Simulation summary

[r2SCAN] GaN, defect pair of a calcium-for-gallium substitution and a beryllium-for-gallium substitution (CaGa–BeGa), in its lowest form at each charge (remark: the pair may not be bound; its two charges lie on unlike sites or axes; not checked against measurements): transition level above valence band (-1/-2) = 0.98 eV, pressure coefficient of the transition level's height above the valence band (-1/-2) = 8 meV/GPa, pressure coefficient of the transition level's depth below the conduction band (-1/-2) = 28 meV/GPa
[HSE06] Ga3AlP4 (space group P-43m), Ni on Al's site, an ordered alloy (remark: less sure for a partly filled d or f shell; this method missed its lab check): transition level above valence band (0/-1) = 0.55 eV, transition level below conduction band (0/-1) = 1.74 eV, transition level above valence band (-1/-2) = 1.68 eV, transition level below conduction band (-1/-2) = 0.60 eV
[r2SCAN] alpha-Al2O3 (space group R-3c), tungsten-for-aluminum substitution (WAl), net spin 1 μB at charge +2 and 2 μB at charge +1 (remark: a lower state was found; this method missed its lab check): transition level above valence band (+2/+1) = 2.48 eV, transition level below conduction band (+2/+1) = 4.67 eV
[HSE06] tetragonal GeO2, chromium-for-germanium substitution (CrGe), in its lowest form at each charge (remark: not checked against measurements): transition level above valence band (0/-1) = 1.56 eV, pressure coefficient of the transition level's height above the valence band (0/-1) = 20 meV/GPa, pressure coefficient of the transition level's depth below the conduction band (0/-1) = 33 meV/GPa
[HISS] Si, defect pair of carbon at an interstitial site and substitutional gold (C_i–Au_Si), net spin 1 μB at charge 0 and 0 μB at charge -1 (remark: the spin is unsure; the same atoms are lower as another defect; may be a broken-symmetry spin state; this method missed its lab check): transition level above valence band (0/-1) = 0.72 eV, transition level below conduction band (0/-1) = 0.71 eV
[HISS] 2H-MoS2 (space group P63/mmc), hydrogen at an interstitial site (H_i), net spin 1 μB at charge 0 and 0 μB at charge -1 (remark: one charge would lose its carrier to a band; this method missed its lab check): transition level above valence band (0/-1) = 1.33 eV, transition level below conduction band (0/-1) = -0.01 eV
[HSE06] 4H-SiC, defect pair of a missing carbon atom and a scandium-for-silicon substitution (VC–ScSi), on the hexagonal site of C and the quasi-cubic site of Si, net spin 0 μB at charge +1 and 1 μB at charge 0: transition level above valence band (+1/0) = 1.54 eV, transition level below conduction band (+1/0) = 1.60 eV
[HISS] zinc-blende InP (space group F-43m), In on P's site, net spin 1 μB at charge -1 and 0 μB at charge -2 (remark: this method missed its lab check): transition level above valence band (-1/-2) = 1.47 eV, transition level below conduction band (-1/-2) = 0.26 eV
[dielectric-dependent range-separated hybrid r2SCAN] Pb on Sn's site in free-standing monolayer 1T-SnSe2 (remark: the defect holds the carrier little better than the perfect sheet does; such values missed their lab check): transition level above valence band (+2/+1) = 0.35 eV, transition level below conduction band (+2/+1) = 2.01 eV, transition level relative to the vacuum level (+2/+1) = -6.70 eV, transition level above valence band (+1/0) = 0.22 eV, transition level below conduction band (+1/0) = 2.14 eV, transition level relative to the vacuum level (+1/0) = -6.83 eV
[DD-RSH-CAM] Zn4SeS3 (space group P-43m), lithium-for-zinc substitution (LiZn), an ordered alloy (remark: a lower state may be missing; this method missed its lab check): transition level above valence band (+1/-1) = 0.52 eV, transition level below conduction band (+1/-1) = 3.19 eV
[HSE06 on r2SCAN geometries] In atom inserted into amorphous Zr2Al2O7, mean over cells' lowest sites (remark: not checked against measurements; a learned potential made the glass; charge or spin leaves the guest in some cells): transition level above valence band (+1/0) = 4.42 eV
[HISS] MgO (space group Fm-3m), interstitial O, net spin 1 μB at charge +1 and 0 μB at charge 0 (remark: this method missed its lab check): transition level above valence band (+1/0) = 0.95 eV, transition level below conduction band (+1/0) = 6.86 eV
[HSE06] h-BN (space group P63/mmc), magnesium-for-boron substitution (MgB), net spin 2 μB at charge +1 and 1 μB at charge 0 (remark: it has rearranged away from the named sites): transition level above valence band (+1/0) = 0.98 eV, transition level below conduction band (+1/0) = 4.57 eV
[G₀W₀@r2SCAN + r2SCAN relaxation energies] MgZn7Se8 (space group F-43m), silicon at an interstitial site (Si_i), an ordered alloy (remark: a lower state may be missing; the host's gap may be too narrow; not converged with the cell's size; not checked against measurements): transition level above valence band (+2/0) = 1.67 eV
[DD-r2SCAN] zinc-blende SiGe, defect pair of oxygen at an interstitial site and a missing germanium atom (O_i–v_Ge), an ordered alloy, net spin 0 μB at charge 0 and 1 μB at charge -1, in a metastable form at charge -1: transition level above valence band (0/-1) = 0.58 eV, transition level below conduction band (0/-1) = 0.52 eV
[DD-r2SCAN] AlN, defect pair of a germanium-for-aluminum substitution and a germanium-for-aluminum substitution (GeAl–GeAl), in its lowest form at each charge (remark: the pair may not be bound; not checked against measurements): transition level above valence band (+2/0) = 4.75 eV, pressure coefficient of the transition level's height above the valence band (+2/0) = 23 meV/GPa, pressure coefficient of the transition level's depth below the conduction band (+2/0) = 21 meV/GPa